With HSE06 on r²SCAN geometries, we obtain for a Ga atom (bonded to 4 O; 3.09 Å from the defect) at interstitial H (charge -1; as H on metal; nearest metals Ga at 1.7 Å, Zn at 1.8 Å, Ga at 3.1 Å, In at 3.4 Å and In at 3.5 Å) in amorphous InGaZnO4 of low density (4.75 g/cm³) (remark: such values missed their lab check; a learned potential made the glass; usually not the lowest form at this charge) a ⁷¹Ga quadrupolar coupling constant C_Q of 21.9 MHz.